r2SCAN+rVV10 run on a-Ge₀.₂₃Si₀.₀₆Se₀.₇₁ (remark: a learned potential made the glass) finished: electronic dielectric constant = 5.80, ε(0) = 8.00
r2SCAN run on amorphous W₀.₃₇Mo₀.₂₆Fe₀.₂Si₀.₁₇ alloy (remark: a learned potential made the glass) finished: density = 12.409 g/cm3, CN_avg = 12.587, bond length averaged over all bonds = 2.767 Å, ΔE_form = 0.159 eV/atom
r2SCAN+rVV10 run on a-Sb₀.₂₃Te₀.₆₇Se₀.₁ (remark: a learned potential made the glass; its conductivities tend to be high) finished: κ_min (Cahill-Pohl, 300 K) = 0.24 W/(m·K), Cahill-Pohl minimum thermal conductivity at high temperature = 0.24 W/(m·K), vL = 2.23 km/s, transverse speed of sound = 1.19 km/s
HSE06 run on a-Al–Hf–O (25 at.% Al, 12.5 at.% Hf and 62.5 at.% O), point defect Rh_Al, mean over sites (remark: this method missed its lab check; a learned potential made the glass) finished: vertical defect level above Ev, charge state -1 to 0 = 1.55 eV, vertical CTL (-1 → 0) depth from the CBM = 4.18 eV, vertical defect level above Ev, charge state -1 to -2 = 5.65 eV, vertical CTL (-1 → -2) depth from the CBM = 0.08 eV, vertical defect level above Ev, charge state -2 to -1 = 2.81 eV, vertical CTL (-2 → -1) depth from the CBM = 2.92 eV
r2SCAN run on amorphous Fe₀.₇₁B₀.₂₂C₀.₀₇ alloy (remark: a learned potential made the glass) finished: density = 7.165 g/cm3, CN_avg = 11.705, bond length averaged over all bonds = 2.415 Å, ΔE_form = 0.070 eV/atom
r2SCAN with HSE06's shift run on a-SiAlBaOxNy (Si:Al:Ba = 53:40:7, O:N = 90:10) (remark: a learned potential made the glass) finished: calculated E_Tauc = 6.021 eV, n at 633 nm = 1.614
r2SCAN+rVV10 run on a-Si₀.₅₂La₀.₂₅Ba₀.₂₃O₁.₆₄₅ (remark: a learned potential made the glass) finished: κ_min (Cahill-Pohl, 300 K) = 0.75 W/(m·K), Cahill-Pohl minimum thermal conductivity at high temperature = 0.81 W/(m·K), vL = 4.49 km/s, transverse speed of sound = 2.36 km/s
r2SCAN+rVV10 run on a-Si₀.₁As₀.₀₅Te₀.₅S₀.₃₅ (remark: a learned potential made the glass; the alloy has partly unmixed) finished: constant-volume specific heat (harmonic approximation, 500 K) = 0.295 J g⁻¹ K⁻¹, constant-volume specific heat (harmonic approximation, 600 K) = 0.298 J g⁻¹ K⁻¹
r2SCAN+rVV10 run on amorphous Sb57In11Te18Se14 (remark: a learned potential made the glass) finished: constant-volume specific heat (harmonic approximation, 100 K) = 0.178 J g⁻¹ K⁻¹, constant-volume specific heat (harmonic approximation, 150 K) = 0.196 J g⁻¹ K⁻¹, constant-volume specific heat (harmonic approximation, 200 K) = 0.204 J g⁻¹ K⁻¹, constant-volume specific heat (harmonic approximation, 250 K) = 0.208 J g⁻¹ K⁻¹, constant-volume specific heat (harmonic approximation, 300 K) = 0.210 J g⁻¹ K⁻¹, constant-volume specific heat (harmonic approximation, 400 K) = 0.212 J g⁻¹ K⁻¹
r2SCAN run on glassy (In2O3)0.19(ZnO)0.345(SnO2)0.333(ZrO2)0.131 (remark: a learned potential made the glass) finished: εs = 17.135
r2SCAN+rVV10 run on a-Ta₀.₄₄Si₀.₃₁Hf₀.₂₅O₂.₂₂ (remark: a learned potential made the glass; this method failed its lab check; its conductivities tend to be low) finished: κAF(300 K) = 0.620 W/(m·K), thermal diffusivity κ/(ρc) at 300 K = 0.298 mm²/s
HSE06 run on amorphous Si3N4, electrons trapped by the film itself, mean over sites (remark: this method missed its lab check in oxides; a learned potential made the glass; often inside a band) finished: vertical defect level above Ev, charge state -1 to -2 = 4.41 eV, vertical CTL (-1 → -2) depth from the CBM = -0.18 eV
r2SCAN run on a-Al₀.₆₆Na₀.₃₄O₁.₁₆ (remark: a learned potential made the glass) finished: εs = 7.250
r2SCAN+rVV10 run on amorphous Si66La34 oxynitride with 26% N (remark: a learned potential made the glass; this method failed its lab check; its conductivities tend to be low) finished: harmonic (Allen-Feldman) thermal conductivity at 100 K = 0.344 W/(m·K), harmonic (Allen-Feldman) thermal conductivity at 150 K = 0.472 W/(m·K), harmonic (Allen-Feldman) thermal conductivity at 200 K = 0.565 W/(m·K), harmonic (Allen-Feldman) thermal conductivity at 250 K = 0.632 W/(m·K), harmonic (Allen-Feldman) thermal conductivity at 400 K = 0.752 W/(m·K), harmonic (Allen-Feldman) thermal conductivity at 500 K = 0.794 W/(m·K)
r2SCAN run on a-Zr₀.₅₆Hf₀.₄₄O₂ (remark: a learned potential made the glass) finished: εs = 21.933
r2SCAN+rVV10 run on amorphous B44Ge36Si20 oxide (remark: a learned potential made the glass) finished: Born effective charge averaged over B atoms = 2.23 e, Born effective charge averaged over Ge atoms = 3.14 e, Born effective charge averaged over O atoms = -1.56 e, Born effective charge averaged over Si atoms = 3.29 e